Simulation summary

Task: estimate the DFT-PBEsol result for As substituting for P in LaPd4P2 in P42/mnm (1 in 8).
Answer: average DOS within approximately ±0.4 eV of the Fermi level 0.621 states/eV per atom

Task: estimate the HSE06+D3(BJ) result for a two-dimensional crystal of Hf2Se3TaTe3 in Cm, #8 (1L) (remark: doubtful: it includes the strain energy of another functional's geometry).
Answer: heat of formation -0.82 eV/atom